First-principles data

* H-terminated Si(100)-(2×1), one H per dimer atom, etch step (*Si)2SiF2 + HF(g) + HF(g) → (*Si)SiF3 + *SiH + HF(g) (HF breaking the Si-Si back bond, with a second HF as the proton's relay; once the site has reacted with 1 HF), 1.18 nm² cell: rev-vdW-DF2//r2SCAN+rVV10 (remark: r2SCAN+rVV10 missed its lab check on barriers; other bonds change too) barrier height measured from the adsorbed state 1.48 eV, relative energy of the transition state, with the separated reactants as zero 0.88 eV, reverse activation energy from the adsorbed products 2.19 eV
* Ru(0001), with a quarter layer of O in hcp hollows (2×2), reaction SiMe3(NMe2) → SiMe3* + NMe2* (dissociative adsorption), 1.01 nm² cell: rev-vdW-DF2//r2SCAN+rVV10 (remark: r2SCAN+rVV10 missed its lab check on barriers; a higher saddle may lie on the way) ΔE‡ (from the adsorbed state) 0.77 eV, ΔE‡ measured from the infinitely separated reactants -0.25 eV, reverse activation barrier Ea(rev) 1.18 eV, overall reaction barrier, maximum energy rise from any state to a subsequent state 0.77 eV
* bare TiN(100), reaction Ta(NMe2)5 → Ta(NMe2)4* + NMe2* (Ta(NMe2)5 = pentakis(dimethylamido)tantalum), 1.16 nm² cell: RPBE//r2SCAN+rVV10 (remark: r2SCAN+rVV10 missed its lab check on barriers; crowded by its periodic images) barrier height measured from the adsorbed state 0.66 eV, transition-state level, with the zero of energy at the separated reactants 2.99 eV
* a-SiO2 surface with OH coverage of 4.1 nm⁻², etch step (*O)2Si(OH)2 + H3PO4(g) → (*O)Si(OH)2(OPO(OH)2) + *OH (H3PO4 breaking the Si-O back bond; once the site has reacted with 1 H2O), at the Si that starts bonded to O at 1.61, O at 1.63, O at 1.63 and O at 1.63 Å, whose 1.63 Å bond breaks, 1.45 nm² cell: r2SCAN+rVV10 (remark: this method missed its lab check on barriers; a higher saddle may lie on the way; one patch of a glass that a learned potential made; one site of one small amorphous model; the surface is metastable, as it has a lower form) barrier height ΔE‡ above the adsorbed pre-reaction complex 1.16 eV, transition-state energy minus the sum of the isolated reactant energies -0.35 eV, backward barrier 0.66 eV
* otherwise unpassivated Ge(001)-(2×1), reaction SiH2* → Si* + H2(g) (elimination from an adsorbed fragment; the group's H leaves with one of its own H atoms) bridging neighbouring atoms of two dimers in one row (Ge and Ge), 2.56 nm² cell: rev-vdW-DF2//r2SCAN+rVV10 (remark: not checked against measurements) ΔE‡ 1.79 eV, reverse activation energy from the adsorbed products 0.91 eV
* H-covered GaN(0001) surface, reaction InCH3(g) + H* → InH(CH3)* (insertion in a surface bond) at a surface Ga atom, H on three top atoms in four, 1.05 nm² cell: HSE06-D3(BJ)//r2SCAN+rVV10 (remark: not checked against measurements) ΔE‡ (from the adsorbed state) 1.75 eV, ΔE‡ measured from the infinitely separated reactants -0.67 eV
* clean Si(001)-2×1, with one Ga atom in the nearest like top site that isn't bonded to the site, reaction Si2H6(g) → Si2H5* + H* (dissociative adsorption) at the two atoms of one dimer (bare Si and bare Si), 2.36 nm² cell: RPBE//r2SCAN+rVV10 (remark: r2SCAN+rVV10 missed its lab check on barriers) ΔE‡ (from the adsorbed state) 0.23 eV, ΔE‡ measured from the infinitely separated reactants 0.35 eV, reverse activation barrier Ea(rev) 1.98 eV, overall reaction barrier, maximum energy rise from any state to a subsequent state 0.35 eV
* amorphous SiOₓ with x = 1.5 (modelled as Si44O66), reaction Si-Si + NH3 → Si-NH2 + H-Si of one molecule with one Si-Si bond, at one 2.33 Å bond picked as typical, with the attacked Si bonded to 3 O and 1 Si, and the leaving Si to 1 O and 3 Si at angles of 104°, 108° and 114° to the bond: r2SCAN+rVV10 (remark: barely checked against measurements; the glass is a bond-switching model; other bonds change too; probably about 0.2 eV too low, to judge by coupled cluster on molecules; the highest of 2 saddles; includes the molecule's move from another atom, where it may react more easily) activation energy relative to the molecule's lowest-energy state next to the bond 2.69 eV
* unpassivated In0.5Ga0.5As(110) surface, etch step HCl(g) → Cl (on 1 Ga) + H (on 1 As) (HCl splitting its H-Cl bond, starting over Ga and As), 1.46 nm² cell: r2SCAN+rVV10 (remark: not checked against measurements; no saddle was found; the alloy is an ordered stand-in; the barrier from the intact adsorbed state is unknown) activation energy relative to the start of the reaction path 0.00 eV
* H:Si0.5Ge0.5(100)-2×1 (two H per dimer, one on each atom), reaction Si-H* + MoO2Cl2 → Si-MoO2Cl* + HCl (ligand exchange on a hydrogen-ended surface), 1.22 nm² cell: HSE06-D3(BJ)//r2SCAN+rVV10 with a ωB97M-V cluster correction (remark: not checked against measurements; one random arrangement of the alloy) ΔE‡ (from the adsorbed state) 1.46 eV, ΔE‡ measured from the infinitely separated reactants 0.84 eV, reverse activation energy from the adsorbed products 0.77 eV, Ea,overall incl. desorption (largest energy increase from any state to a later one) 1.46 eV
* a-InGaZnO4, reaction In-O + H2O → In-OH + H-O of one molecule with one In-O bond, at one 2.09 Å bond picked as typical, with the attacked In bonded to 5 O, and the leaving O to 1 Ga, 1 Zn and 1 In at angles of 102° and 137° to the bond: PBE0-D3(BJ) on r2SCAN+rVV10 geometries (remark: barely checked against measurements; a learned potential made the glass; other bonds change too; probably about 0.2 eV too low, to judge by coupled cluster on molecules; the search is unsure in glasses with a metal; includes the molecule's move from another atom, where it may react more easily; the attacked bond doesn't fully break) activation energy relative to the molecule's lowest-energy state next to the bond 1.59 eV
* pristine Mo(110), reaction nPrCOOH → C4H7O* + O* + H* (in which further bonds part too; nPrCOOH = butanoic acid), 1.12 nm² cell: RPBE//r2SCAN+rVV10 (remark: r2SCAN+rVV10 missed its lab check on barriers) barrier height measured from the adsorbed state 0.65 eV, transition-state level, with the zero of energy at the separated reactants 0.25 eV
* Cu2O(100) with a bridging OH density of 5.6 nm⁻², as a model of the native oxide on Cu, reaction Ti(NMe2)4 → Ti(NMe2)3* + NMe2* (with further changes of bonds; Ti(NMe2)4 = tetrakis(dimethylamido)titanium), 1.43 nm² cell: HSE06-D3(BJ)//r2SCAN+rVV10 (remark: r2SCAN+rVV10 missed its lab check on barriers) barrier height measured from the adsorbed state 0.76 eV, transition-state level, with the zero of energy at the separated reactants -0.49 eV
* pristine Cu(111), reaction C6H9* + H2 → hexyne + H* at a full inhibitor layer of 3-hexyne (bound by hexyne → C6H9* + ½ H2; 2.7 per nm²), 1.48 nm² cell: rev-vdW-DF2//r2SCAN+rVV10 (remark: r2SCAN+rVV10 missed its lab check on layers' densities and losses; a higher saddle may lie on the way) barrier height measured from the adsorbed state 0.78 eV, transition-state level, with the zero of energy at the separated reactants 0.73 eV
* a-Ta2O5 with a surface OH coverage of 4.7 per nm², reaction O-H* + Ru(C6H6)(chd) → O-Ru(chd)(C6H6·H)* (Ru(C6H6)(chd) = (benzene)(1,3-cyclohexadiene)ruthenium), 1.27 nm² cell: r2SCAN+rVV10 (remark: this method missed its lab check on barriers; a lower path may exist; one patch of a glass that a learned potential made; the slab has a lower form) barrier height measured from the adsorbed state 1.55 eV, transition-state level, with the zero of energy at the separated reactants 0.31 eV
* clean amorphous HfO2 surface, etch step CH3Cl(g) → CH3 (on 1 O) + Cl (on 1 Hf) (CH3Cl breaking its C-Cl bond), 1.19 nm² cell: rev-vdW-DF2//r2SCAN+rVV10 (remark: not checked against measurements; one patch of a glass that a learned potential made) barrier height measured from the adsorbed state 1.29 eV, relative energy of the transition state, with the separated reactants as zero 0.36 eV, barrier height for the reverse reaction 1.87 eV
* a-Al2O3 with a surface OH coverage of 7.2 per nm², reaction C3H7O* + H* → iPrOH at a full inhibitor layer of isopropanol (bound by iPrOH + OH* → C3H7O* + H2O; 3.6 per nm²), 1.11 nm² cell: optB88-vdW//r2SCAN+rVV10 (remark: r2SCAN+rVV10 missed its lab check on layers' densities and losses; one patch of a glass that a learned potential made; the slab has a lower form) energy barrier to reaction 0.79 eV, ΔE_rxn (adsorbed products) 0.33 eV, ΔE_rxn to the separated products 1.56 eV, energy required to desorb the gaseous product 1.22 eV
* a-Zn2SiO4, reaction Si-O + HF → Si-F + H-O of one molecule with one Si-O bond, at one 1.64 Å bond picked for a low transition state, with the attacked Si bonded to 4 O, and the leaving O to 1 Si and 2 Zn at angles of 108° and 125° to the bond: rev-vdW-DF2 on r2SCAN+rVV10 geometries (remark: barely checked against measurements; a learned potential made the glass; other bonds change too; probably about 0.2 eV too low, to judge by coupled cluster on molecules; the search is unsure in glasses with a metal; the molecule is no longer intact at the start; a higher saddle may lie on the way) activation energy relative to the molecule's lowest-energy state next to the bond 0.53 eV
* pristine W(110), reaction C4H9* + H2O → C4H10 + OH* at a full inhibitor layer of butanethiol (bound by BuSH → C4H9* + S* + ½ H2; 2.7 per nm²), 1.48 nm² cell: rev-vdW-DF2//r2SCAN+rVV10 (remark: r2SCAN+rVV10 missed its lab check on layers' densities and losses; includes a rearrangement of the surface) barrier height measured from the adsorbed state 0.84 eV
* (110) surface of MgF2, ligand transfer F* + Si(CH3)4 → CH3* + SiF(CH3)3, which hands CH3 to a top Mg atom (originally bonded to 5 F), 1.58 nm² cell: HSE06-D3(BJ)//r2SCAN+rVV10 (remark: r2SCAN+rVV10 missed its lab check on barriers) barrier height measured from the adsorbed state 2.58 eV, relative energy of the transition state, with the separated reactants as zero 1.60 eV, reverse activation energy from the adsorbed products 0.74 eV, Ea,overall (largest rise from any state to a later one, incl. desorption) 2.58 eV
* β-phase Si3N4 (0001) surface functionalized with OH at 6.0 groups/nm² and NH at 6.0 groups/nm², etch step (*N)2(*NH)SiF + HF(g) → (*N)2SiF2···*NH2 (HF adding across the Si-N back bond (to *NH)), 1.50 nm² cell: HSE06-D3(BJ)//r2SCAN+rVV10 with a ωB97M-V cluster correction (remark: r2SCAN+rVV10 missed its lab check on barriers; the surface is metastable, as it has a lower form) barrier height ΔE‡ above the adsorbed pre-reaction complex 1.20 eV, transition-state energy minus the sum of the isolated reactant energies 0.82 eV, backward barrier 0.44 eV
* bare GaAs(110) surface, reaction In (adatom) + Ga (top layer) → In (top layer) + Ga (adatom) (an adatom's exchange into the top layer), 1.35 nm² cell: r2SCAN+rVV10 (remark: not checked against measurements) ΔE‡ 1.50 eV, reverse activation barrier Ea(rev) 1.01 eV
* clean Si(001)-2×1, strained by +3.0% in its plane, with its top layer of P, reaction 2 P (top layer) → P2(g) + a dimer vacancy (desorption of a group V dimer) at the two atoms of one dimer (bare P and bare P), 2.51 nm² cell: HSE06-D3(BJ)//r2SCAN+rVV10 (remark: not checked against measurements; for the first to leave a perfect terrace; no saddle was found) ΔE‡ 5.33 eV
* a-Sc2O3, reaction Sc-O + H2O → Sc-OH + H-O of one molecule with one Sc-O bond, at the bond with the lowest transition state found: rev-vdW-DF2 on r2SCAN+rVV10 geometries (remark: barely checked against measurements; a learned potential made the glass; probably about 0.2 eV too low, to judge by coupled cluster on molecules; the search is unsure in glasses with a metal; the molecule may have easier ways to react; the attacked bond doesn't fully break) activation energy relative to the molecule's lowest-energy state next to the bond 0.58 eV